Computed values

outward hopping of atomic S at the Ta(110) facet, 1.6 S nm⁻², initial state: lowest-energy site 2.15–4.3 Å deep, final state: lowest-energy site ≤ 2.15 Å deep; rev-vdW-DF2 + harmonic transition-state theory (remark: not checked against measurements; the saddle leads to a state with a displaced host atom); lg(k/s⁻¹) at 200 °C: -4.4; lg(k/s⁻¹) at 300 °C: -1.4; lg(k/s⁻¹) at 400 °C: 0.8
CH2CHCHCH2 adsorbed on Rh(211) already carrying 5.6 O adatoms per square nanometre, cell cross-section 1.07 nm^2; rev-vdW-DF2 (remark: the layer rearranges into a higher form than its reference, and a lower one may exist; the search may have missed a lower arrangement of the layer); net charge of the adsorbed species by Bader analysis: 0.00 e; work-function difference between the surface with and without the adsorbate: -0.72 eV; highest harmonic vibrational frequency of the adsorbate: 3107 cm^-1
trimolybdenum silicide (Pm-3n, #223), dissolved Ti, rich limits from the elemental reference phases or the onset of spontaneous vacancy formation, neglecting secondary compound phases; RPBE on r²SCAN geometries (remark: not checked against measurements); activation energy for interstitial diffusion at equilibrium under Mo-rich conditions, referenced to the most stable site: 8.03 eV; activation energy for interstitial diffusion at equilibrium under Si-rich conditions, referenced to the most stable site: 8.44 eV
HZO (Pc, #7), S at the O position (S_{O}), 2Hf+1Zr-coordinated O site (mean 2.11 Å), net spin polarization 1 μB in the +1 charge state and 0 μB in the 0 charge state; HISS (remark: one charge is never the lowest (negative U); the host also self-traps holes; such values missed their lab check); vertical emission energy for radiative hole capture at charge state 0: 1.03 eV; vertical valence-band-to-defect transition energy, initial charge +1: 3.11 eV